First-principles data

the S3 Sn1 Zr1 (001) surface (Pnma, No. 62) was studied in r²SCAN+rVV10, where its surface energy σ equals 0.22 J/m².

Within DFT-r2SCAN, the (104) surface of Os3PtAl4 (P4/mmm) is found to have a surface energy σ of 2.36 J/m².

Cu2 S2 Se1 Zr1 (C2/m, No. 12) was studied in DFT-r2SCAN, where its cell volume per atom equals 20.2 A^3/atom.

The (110) surface of AgCdInSe3 (C2221) was studied in r²SCAN+rVV10, where its ionisation energy equals 5.69 eV.

Within DFT-HSE06, Al2 Hg1 Te4 (I4̄, No. 82) is found to have a calculated minimum direct band gap of 1.96 eV.

Within DFT-r2SCAN, the Sᵢ defect in Ni7 Pd1 Si8 (P1̄, No. 2) (remark: sensitive to the k-mesh, with the framework broken) is found to have a single-atom sulfur binding energy in the host of -2.72 eV.

the Be1 Cd4 Te5 (210) surface (I4̄, No. 82) was studied in r²SCAN+rVV10, where its ionisation energy equals 5.52 eV.

the C2 F3 Li1 N4 Pr2 (113̄) surface (C2/c, No. 15) was studied in DFT-r2SCAN, where its surface energy σ equals 0.73 J/m².

Ir1 La1 Mg4 (P6̄2m, No. 189) was studied in DFT-r2SCAN, where its E_form equals -0.29 eV per atom.

Within the study of adsorption in HSE06 (starting from r²SCAN's structures), the Ag4 Cu3 (110) surface (I4/mmm, No. 139) is found to have a HSE06 adsorption energy of O of 1.22 eV.

the Cu4 Rb1 S3 (001) surface (P4/mmm, No. 123) was studied in DFT-r2SCAN, where its workfunction equals 1.32 eV.

Al1 C1 Y1 (Cmcm, No. 63) (face: (0 1 0)) was studied in vdW-DF3-opt2, where its (010) surface energy (lowest-energy termination) equals 0.88 J/m² and its WF of the (010) termination with the lowest surface energy equals 3.08 eV.

Bi2 O6 W1 (Aea2, No. 41) was studied in r²SCAN+rVV10, where its hole polaron level above the VBM equals 1.07 eV and its self-trapping energy for holes equals 0.355 eV.

Within DFT-r2SCAN, Ca1 Hf3 N4 (Cmmm, No. 65) is found to have a compression modulus of 235 GPa.

Within DFT-r2SCAN, the (01-12) surface of Ba2Mg2Al15 (R-3m) is found to have a surface energy σ of 0.74 J/m².

Within the study of a defect (r²SCAN, against HSE06's band edges), the K_Ba defect in Ba1 Hf1 N2 (P4/nmm, No. 129) is found to have a defect formation energy for a midgap Fermi level, minimized over the allowed atomic chemical potentials of 0.95 eV.